compound; symmetry; system; theory; specific surface energy [J/m2]
(010) SnBa3Cl2 surface; Immm; 9.9 Å film; PBEsol; 0.3